First-principles data

PBE predicts that a 2D form of Br$_{4}$CuGa (ε$_{biax}$ = +4% in plane) has an E(ε) − E(0) of 16.16 meV per atom and a mean in-plane 2D stress (positive = tensile) of 1.420 N/m.
MACE-MPA-0 (machine-learned potential) predicts that TiCo6Ge6 [P6/mmm] (-1.5% biaxial strain in the (0001) plane) has an E(ε) − E(0) of 7.005 meV per atom and an average of the two in-plane principal stresses (tension taken as positive) of -5.848 GPa.
MACE-MPA-0 (machine-learned potential) predicts that Na$_{2}$O$_{12}$SrV$_{4}$ [No. 125] (uniaxial strain ε = +3% along [110]) has an E(ε) − E(0) of 2.441 meV per atom and a uniaxial stress (tension positive) of 1.701 GPa.
PET-OMAD-S+D3(BJ) (machine-learned potential) predicts that ordered Si$_{0.5}$Ge$_{2.5}$N$_{4}$ [No. 6] (-1% equibiaxial strain in (010)) has an E(ε) − E(0) of 3.127 meV per atom and an average of the two in-plane principal stresses (tension taken as positive) of -4.258 GPa.
PBE predicts that N$_{6}$Nb$_{5}$Ta [No. 25] (uniaxial strain ε = +1% along [100]) has an E(ε) − E(0) of 1.309 meV per atom and a uniaxial stress (tension positive) of 4.561 GPa.
rigid-ion Morse (force field) gives HT-clinoenstatite magnesium metasilicate (uniaxial strain ε = +1% along [010]) an E(ε) − E(0) of 0.291 meV per atom and a uniaxial stress (tension positive) of 0.876 GPa.
CHGNet 0.3.0 (machine-learned potential) gives ordered Ba$_{0.5}$Sr$_{0.5}$TiO$_{3}$ [No. 6] (+2.4% equibiaxial strain in (001)) an E(ε) − E(0) of 4.478 meV per atom and an average of the two in-plane principal stresses (tension taken as positive) of 3.128 GPa.
PET-OMat-S (machine-learned potential) gives a 2D form of Sb$_{2}$SeTe$_{2}$ (ε$_{biax}$ = +1.2% in plane) an E(ε) − E(0) of 1.979 meV per atom and a mean in-plane 2D stress (positive = tensile) of 0.818 N/m.
Stillinger-Weber (force field) gives a 2D form of ordered W$_{0.5}$Mo$_{0.5}$S$_{2}$ (+0.75% in-plane uniaxial strain perpendicular to the shortest lattice vector) an E(ε) − E(0) of 0.544 meV per atom and an in-plane uniaxial stress (+ tensile, − compressive) of 0.820 N/m.
PET-MAD-S 1.6 (machine-learned potential) gives BaHfO$_{6}$SnSr [No. 131] (-3% equibiaxial strain in (001)) an E(ε) − E(0) of 32.37 meV per atom and an average of the two in-plane principal stresses (tension taken as positive) of -13.10 GPa.
PET-OMat-S (machine-learned potential) gives In3Ga4AlAs8 [Pm] (-1% biaxial strain in the (001) plane) an E(ε) − E(0) of 1.913 meV per atom and an average of the two in-plane principal stresses (tension taken as positive) of -1.159 GPa.
MACE-MPA-0 (machine-learned potential) gives zinc metastannate (ZnSnO$_{3}$) [No. 12] (uniaxial strain ε = -1.5% along [001]) an E(ε) − E(0) of 0.966 meV per atom and a uniaxial stress (tension positive) of -1.550 GPa.
PBE predicts that gamma-lithium arsenate ((001) in-plane biaxial strain of +1.5%, no out-of-plane cell relaxation) has an E(ε) − E(0) of 1.942 meV per atom and an average of the two in-plane principal stresses (tension taken as positive) of 2.264 GPa.
GFN1-xTB (tight binding) gives ordered InP$_{0.75}$Sb$_{0.25}$ [No. 38] (uniaxial strain ε = -1.2% along [010]) an E(ε) − E(0) of 0.726 meV per atom and a uniaxial stress (tension positive) of -0.692 GPa.
revPBE+D3 gives InGaN2 [R3m] (+2.25% biaxial strain in the (0001) plane, other dimensions held) an E(ε) − E(0) of 12.89 meV per atom and an average of the two in-plane principal stresses (tension taken as positive) of 6.276 GPa.
rigid-ion Morse (force field) predicts that ordered Sn$_{0.5}$Ge$_{0.5}$O$_{2}$ [No. 31] (uniaxial strain ε = +4.5% along [100]) has an E(ε) − E(0) of 21.81 meV per atom and a uniaxial stress (tension positive) of 14.22 GPa.
PBE predicts that InO$_{6}$Sc$_{3}$ [No. 146] (-1% equibiaxial strain in (0001)) has an E(ε) − E(0) of 2.769 meV per atom and an average of the two in-plane principal stresses (tension taken as positive) of -3.400 GPa.
MACE-MPA-0 (machine-learned potential) gives InKP$_{2}$S$_{7}$ [No. 5] (-1.5% equibiaxial strain in (010)) an E(ε) − E(0) of 1.460 meV per atom and an average of the two in-plane principal stresses (tension taken as positive) of -0.595 GPa.
PBEsol gives Mg$_{2}$O$_{3}$Zn [No. 139] (-0.75% equibiaxial strain in (001)) an E(ε) − E(0) of 1.163 meV per atom and an average of the two in-plane principal stresses (tension taken as positive) of -2.393 GPa.
PBE predicts that ordered Sn$_{0.5}$Ge$_{0.25}$Si$_{0.25}$ [No. 156] (uniaxially strained by +3% along [0001], zero transverse strain) (remark: doubtful) has an E(ε) − E(0) of 7.591 meV per atom.
MACE-MPA-0 (machine-learned potential) predicts that O$_{5}$SnW [No. 26] (uniaxial strain ε = -1% along [001]) has an E(ε) − E(0) of 0.165 meV per atom and a uniaxial stress (tension positive) of -0.303 GPa.
PET-OMAD-S (machine-learned potential) predicts that TiTaW2Mo4 [P4/mmm] (+2.25% biaxial strain in the (001) plane, other dimensions held) has an E(ε) − E(0) of 25.45 meV per atom and an average of the two in-plane principal stresses (tension taken as positive) of 11.09 GPa.
r²SCAN gives ordered CoGe$_{0.25}$Si$_{0.75}$ [No. 146] (+0.5% equibiaxial strain in (0001)) an E(ε) − E(0) of 0.688 meV per atom and an average of the two in-plane principal stresses (tension taken as positive) of 2.080 GPa.
PET-OMat-S (machine-learned potential) predicts that CSi7 [Cm] (+1.5% biaxial strain in the (001) plane) has an E(ε) − E(0) of 4.980 meV per atom and an average of the two in-plane principal stresses (tension taken as positive) of 2.977 GPa.
PBE gives a sheet of Hf2S2SeTe (-1.2% biaxial strain in its plane) an E(ε) − E(0) of 3.336 meV per atom and a mean in-plane 2D stress (positive = tensile) of -1.032 N/m.
SevenNet-l3i5 (machine-learned potential) predicts that alpha-cesium lead bromide (uniaxial strain ε = -0.8% along [111]) has an E(ε) − E(0) of 0.095 meV per atom and a uniaxial stress (tension positive) of -0.087 GPa.
PBE predicts that AsAu$_{2}$O$_{8}$P [No. 5] (+1% equibiaxial strain in (001)) has an E(ε) − E(0) of 0.285 meV per atom and an average of the two in-plane principal stresses (tension taken as positive) of 0.509 GPa.
PBE predicts that ordered Sn$_{0.25}$Ge$_{0.25}$Si$_{0.5}$O$_{2}$ [No. 35] (uniaxial strain ε = -3% along [100]) (remark: doubtful) has an E(ε) − E(0) of 11.77 meV per atom.
LDA gives h-boron nitride (-1% equibiaxial strain in (0001)) an E(ε) − E(0) of 7.120 meV per atom and an average of the two in-plane principal stresses (tension taken as positive) of -12.24 GPa.
GFN1-xTB (tight binding) predicts that AlGa3P4 [P-43m] (+3% biaxial strain in the (001) plane, other dimensions held) has an E(ε) − E(0) of 18.08 meV per atom and an average of the two in-plane principal stresses (tension taken as positive) of 4.064 GPa.
LDA predicts that ordered Hg$_{0.25}$Zn$_{0.75}$S$_{0.75}$Te$_{0.25}$ [No. 8] (uniaxial strain ε = +1.5% along [001]) (remark: doubtful: it includes the strain energy of another functional's geometry) has an E(ε) − E(0) of 2.156 meV per atom.
LDA predicts that InGa3Se2S2 [P3m1] (-3% uniaxial strain along [1-100]) has an E(ε) − E(0) of 5.881 meV per atom and a uniaxial stress (tension positive) of -2.718 GPa.